Simulation summary

r2SCAN predicts that SrTl2Sb2 [R-3m, rhombohedral] has a formation energy per atom of -0.4 eV/atom.
PET-OMat-S (machine-learned potential) gives CaY2Ru [P4/mmm, tetragonal] a lowest Γ-point phonon frequency excluding acoustic modes (imaginary reported as negative) of 72.09 cm-1.
PET-OMat-S (machine-learned potential) predicts that PdAuIn2 [P-3m1, trigonal] (remark: without LO-TO splitting) has a highest optical phonon frequency at Γ of 167 cm-1.
PBEsol predicts that Be2Hg4TeSe5 [Cm, monoclinic] has a calculated energy band gap of 0.2 eV.